DFT results

1. (CH₃)₂NNH₂* → N(CH₃)₂* + NH₂* on CH₃-precovered Ru(0001) (5.9 CH₃/nm²), A = 1.02 nm²: harmonic transition-state theory on RPBE//rev-vdW-DF2 (remark: any barrier to entering the layer is left out; may be too fast, as any rise to the separated fragments isn't counted) log10 of the reactive sticking coefficient at 300 °C, neglecting site blocking by the layer -15.2
2. OH-terminated m-HfO₂(1̄11) (terminal OH: 2.3 nm⁻², bridging OH: 2.3 nm⁻²), O atom (in C3H7AlO; bonded to C and Al, and to Hf of the surface) of the adsorbed product of the step O-H* + O-AlMe(OiPr)* → (O)2Al(OiPr)* + CH4 (earlier: AlMe2(OiPr) monomer binds at O-H and loses Me as CH4), coverage = 0.76/nm2: HSE06 ΔSCF on r2SCAN+rVV10 geometries (remark: its lab check passed, but had no case like this; the product may have lower forms) binding energy E_b of the oxygen 1s level with respect to the vacuum level of the surface without adsorbates (calibrated to one measured line) 536.66 eV, O 1s core-level shift with respect to the substrate line 1.47 eV
3. vacant Si site near the interface of SiO₂ on 4H-SiC(11̄00), interface 2, site 1.1 Å inside 4H-SiC, with 3 C and 1 O nearest neighbours bonded: r²SCAN (remark: one site in one model; a metastable level in HSE06; includes a wider rearrangement of the stack; its rebonding leaves an atom further out short of a bond; a broken-symmetry spin state; the same calculation in HSE06 missed its lab check) thermodynamic transition level ε(-1/-2) relative to the 4H-SiC valence band maximum 1.92 eV
4. gas-phase dissociative electron attachment e⁻ + BMe2Ph → BMePh⁻ + CH3: r2SCAN-D4//ωB97X-D3(BJ) (remark: not checked against measurements; a ground state's spin is unsure) reaction threshold energy from thermochemistry at 0 K 3.71 eV
5. MoCl₄* → MoCl₃* + Cl* on Mo(321) precovered with 5.4 Al/nm², A = 1.11 nm²: rev-vdW-DF2 (remark: this method missed its lab check on clean surfaces' barriers) E_TS relative to the gas-phase reactant -4.52 eV, ΔE_a,app (covered − clean), with gas-phase reference states 1.38 eV
6. amorphous indium gallium zinc oxide with an atomic ratio of In:Ga:Zn = 1:1:4, metal atom (of those within 4 Å) whose 1s level changes most at an O vacancy (charge +2): HSE06 ΔSCF on r2SCAN geometries (remark: not checked against measurements; a learned potential made the glass; without the cell's charged background, about 0.2 eV higher per unit of positive charge; some sites include a lasting rearrangement of the glass) ΔE_B(Zn 2p) relative to the Zn average in the defect-free film (mean of the 13 sites coordinated to 3 O) 0.87 eV
7. reaction ZrCpCl3* → ZrCl3* + (Cp)* on Si-terminated ZrSi2(021) (axes c < a < b): optB88-vdW//rev-vdW-DF2 (remark: the same calculation in rev-vdW-DF2 missed its lab check) activation energy from the adsorbed reactant 1.51 eV, E_TS relative to the gas-phase reactant -0.09 eV
8. MgO in Fm3̄m, No. 225, chromium substitutional on magnesium, charge state 0, 4 unpaired spins, defect concentration 1e20 cm⁻³: r2SCAN + T-matrix and Boltzmann transport (remark: this method missed its lab check; leaves out scattering by the defect's spin or reorientation) mean phonon-defect scattering rate at 2 THz (mass perturbation only) 0.13 ns⁻¹, mean phonon-defect scattering rate at 3 THz (mass perturbation only) 0.88 ns⁻¹, mean phonon-defect scattering rate at 4 THz (mass perturbation only) 4.2 ns⁻¹, mean phonon-defect scattering rate at 6 THz (mass perturbation only) 87 ns⁻¹, mean phonon-defect scattering rate at 8 THz (mass perturbation only) 46 ns⁻¹, mean phonon-defect scattering rate at 12 THz (mass perturbation only) 16 ns⁻¹
9. AlN(101̄0) with Al-OH and N-H surface groups, one on each top Al and N atom, reaction O-H* + Si2Cl6 → O-Si(SiCl3)Cl2* + HCl (first ligand exchange; SiCl3 = trichlorosilyl), surface supercell of 0.93 nm²: transition-state theory on r2SCAN+rVV10 (remark: this method missed its lab check on barriers; a barrierless path may exist; a lower path may exist) log10 k (s⁻¹) for barrier crossing from the adsorbed state, 300 °C 8.2, log10 k (s⁻¹) for barrier crossing from the adsorbed state, 400 °C 8.8
10. Si₀.₅Ge₀.₅(100)-(2×1):H (one H per dimer atom), etch step (*Ge)(*Si)(*SiH)GeF + HF(g) + H2O(g) → (*Ge)(*Si)GeF2 + *SiH2 + H2O(g) (HF breaking the Ge-Si dimer bond, with H2O as the proton's relay), reacting Ge with initial Ge–F 1.77 Å, Ge–Si 2.40 and 2.46 Å and Ge–Ge 2.44 Å, 2.46 Å bond cleaved, 1.22 nm² supercell: HSE06-D3(BJ)//r2SCAN+rVV10 (remark: not checked against measurements; one random arrangement of the alloy) pre-reaction coadsorption energy of the two molecules (negative values indicate binding) -0.89 eV, net energy change from isolated reactants to isolated products -0.60 eV, energy change on forming the adsorbed products from the separated reactants -0.87 eV, desorption energy E_des of the volatile product 0.27 eV
11. ligand-exchange pathway from Nb(CH₃)₂Cl₃ + Al(CH₃)₃ to Nb(CH₃)₃Cl₂ + Al(CH₃)₂Cl in the gas phase: ωB97M-V//ωB97X-D3(BJ) (remark: not checked against measurements) 298 K reaction enthalpy -25.5 kJ mol⁻¹, reaction Gibbs free energy (T = 100 °C, p = 1 bar) -27.0 kJ mol⁻¹, reaction Gibbs free energy (T = 200 °C, p = 1 bar) -27.0 kJ mol⁻¹, reaction Gibbs free energy (T = 300 °C, p = 1 bar) -27.0 kJ mol⁻¹, reaction Gibbs free energy (T = 400 °C, p = 1 bar) -26.9 kJ mol⁻¹
12. bare Al(111) surface, ordered monolayer of the thiol C10H5F17S (R-SH → RS* + ½ H2, R = 1H,1H,2H,2H-perfluorodecyl), packing density 2.9 molecules/nm², 1 per supercell: rev-vdW-DF2 (remark: this kind of calculation missed its lab check; such changes were mostly too negative; a thicker slab binds a little more weakly) work function difference (coated minus uncoated) 0.25 eV
13. a-Si₃N₄ (NH₂ areal density = 4.3 nm⁻², NH areal density = 4.3 nm⁻²), etch step (*N)Si(OH)3 + H2O(g) → *NH + Si(OH)4(g) (H2O breaking the last Si-N back bond, with a neighbouring group of the surface as the proton's relay; once the site has reacted with 2 H2O), surface Si with pre-reaction bonds to O of 1.63, 1.64 and 1.64 Å and to N of 1.71 Å, of which the 1.71 Å one breaks, lateral cell area 1.16 nm²: r2SCAN+rVV10 (remark: not checked against measurements; a better way to the gas may need less; its edge-sharing tetrahedra may be unusually reactive; one patch of a glass that a learned potential made; one site of one small amorphous model; the surface is metastable, as it has a lower form) desorption energy E_des of the volatile product 1.18 eV
14. Ti5Si3 in P63/mcm, In migration by the vacancy mechanism, on Ti's site, paired with a vacancy of Ti: PBEsol on r2SCAN geometries (remark: not checked against measurements) E_b(solute–vacancy), with E_b > 0 for attraction 0.30 eV
15. hydroxylated α-Al₂O₃(0001) surface with 15.3 bridging OH groups per nm², O atom (in AlHO; bonded to H and Al) of the adsorbed product of the step (O)2AlMe* + H2O → (O)2Al(OH)* + CH4 (earlier: AlMe3 monomer binds at O-H and loses Me as CH4, then the grafted group loses Me as CH4 to another O-H), coverage = 0.73/nm2: HSE06 ΔSCF on r2SCAN+rVV10 geometries (remark: its lab check passed, but had no case like this; the product may have lower forms) O 1s core-level shift with respect to the substrate line 1.55 eV
16. reaction SiCl* + H* → HCl* + Si* on Co(0001): r2SCAN+rVV10//rev-vdW-DF2 (remark: the same calculation in rev-vdW-DF2 missed its lab check; the path's real top is probably higher; only an estimate, as no saddle converged) ΔE‡ from the separately adsorbed reactants 1.95 eV
17. Ru(CO)₄ adsorbed on RuAl(110) exposing both Al and Ru atoms: detailed balance with unit sticking on r2SCAN+rVV10//rev-vdW-DF2 (remark: the same calculation in rev-vdW-DF2 missed its lab check on binding energies; a bond is so stretched that an adsorbate may be little more than its pieces; a ligand is bound by another atom than usual; the slab's lower magnetic state isn't used) log10 k_des (s⁻¹) at 200 °C -45.3, log10 k_des (s⁻¹) at 300 °C -33.8, log10 k_des (s⁻¹) at 400 °C -25.7
18. amorphous indium gallium zinc oxide with an atomic ratio of In:Ga:Zn = 1:3:6, O atom (of those within 4 Å) whose 1s level changes most at an O vacancy holding one H (charge -1; with two electrons trapped on metals): LAK ΔSCF on r2SCAN geometries (remark: not checked against measurements; a learned potential made the glass; some sites may ionize in a larger cell; some sites aren't minima in HSE06; some sites include a lasting rearrangement of the glass; most sites are probably less stable than at charge +1) O 1s ΔBE spread (1σ over 31 sites) 0.41 eV
19. diamond cubic Si in Fd3̄m, No. 227, pair made of platinum at a substitutional site and selenium at a substitutional site, charge 0, spin 1, about C3v symmetry, nucleus: Si with 4 Si at 2.35 to 2.36 Å, 6.0 Å from the atom with the most spin, mean of 3 alike: PBEsol on HSE06 geometries (remark: the ground state is unsure; a mean over unlike nuclei or directions; not a gapped ground state in this method; sensitive to the k-mesh; the isotropic part lacks core polarization) isotropic ²⁹Si hyperfine parameter A_iso -5.02 MHz, ²⁹Si anisotropic HFCC A_aniso (A∥ = A_iso + 2A_aniso) -0.49 MHz
20. initially clean m-ZrO₂(001) after O → 2 Br exchange at 0.9 O/nm² (rearranged structure), reaction O(surface) + 2 HBr(g) → 2 Br(surface) + H2O(g), cell area 1.07 nm²: r2SCAN+rVV10 (remark: not checked against measurements) mean reaction energy between zero coverage and this coverage -3.13 eV
21. fluorine-assisted abstraction NH₃* + F* → NH₂* + HF* on Ir(211) precovered with 12.8 F per nm², A = 1.09 nm²: harmonic transition-state theory on optB88-vdW//rev-vdW-DF2 (remark: the same calculation in rev-vdW-DF2 missed its lab check on clean surfaces' barriers; the layer rearranges into a higher form than its reference, and a lower one may exist; an adsorbed state may be short-lived) log10(k_rev/s⁻¹) at 300 °C, per site at unit coverages 7.9
22. ZnInGaO₄ in R3m, No. 160, erbium substitutional on zinc, modeled as ordered, charge state q = +1: r2SCAN + T-matrix (remark: not checked against measurements; the defect's scattering is probably a little low; a charged defect's resonance can depend on the cell's size; the real, disordered material conducts heat much less well) lowest resonance frequency in phonon scattering from the phase shifts, including broad resonances 2.4 THz
23. clean Si(001)-2×1, strained by +1.5% in its plane, neutral P atom on Si's site, simulation cell of area 2.44 nm²: r2SCAN+rVV10 (remark: the reference's carrier lies at the surface, so it depends on that one's depth) mean length of the P atom's bonds to the host (in the top atomic layer) 2.32 Å, mean length of the P atom's bonds to the host (in the second atomic layer) 2.35 Å, mean length of the P atom's bonds to the host (in the third atomic layer (between the dimer rows)) 2.38 Å, mean length of the P atom's bonds to the host (in the third atomic layer (under a dimer row)) 2.32 Å, mean length of the P atom's bonds to the host (in the fourth atomic layer (between the dimer rows)) 2.38 Å, mean length of the P atom's bonds to the host (in the fourth atomic layer (under a dimer row)) 2.34 Å
24. reactant complex of the gas-phase protolysis CuI + (CH3)3CNH2 → Cu((CH3)3CNH) + HI, spin multiplicity 1: ωB97X-D3(BJ) entropy difference ΔS vs. free reactants (298 K, 1 bar) -154.1 J/(mol K), Σq_Hirshfeld (atoms of reactant 1) -0.25 e